Computed values

We ran r2SCAN+rVV10 on the reaction Hf(NMe2)4 → HfC8H24N4(H)* (in which the surface's O-H bond parts, with what it took from the surface in brackets; Hf(NMe2)4 = tetrakis(dimethylamido)hafnium) at a full inhibitor layer of butanoic acid (bound by nPrCOOH + OH* → C4H7O2* + H2O; 5.0 per nm²) on non-crystalline HfO₂ with 6.7 surface OH groups per square nanometer (slab cell with a surface area of 1.19 nm²) (remark: a surface atom is drawn up, over an unknown barrier; an unconfirmed saddle; one patch of a glass that a learned potential made) and found that its reacting N-H distance at the transition state is 1.03 Å and its reacting O-H distance at the transition state is 2.25 Å.